Simulation summary

[SevenNet-0 (machine-learned potential)] PdIn2 (I4/mcm): lowest Γ-point phonon frequency excluding acoustic modes (imaginary reported as negative) = 51.10 1/cm
[SevenNet-0+D3(BJ) (machine-learned potential)] RbK4AuSb2 (R-3m): lowest Γ-point phonon frequency excluding acoustic modes (imaginary reported as negative) = 36.51 1/cm
[LDA] Ta2RuNi (P4/mmm): lowest Γ-point phonon frequency excluding acoustic modes (imaginary reported as negative) = 97.07 1/cm
[SevenNet-l3i5 (machine-learned potential)] Heusler HfPd2Sn (Fm-3m), -1.6% biaxial strain in the (001) plane: lowest Γ-point phonon frequency excluding acoustic modes (imaginary reported as negative) = 61.93 1/cm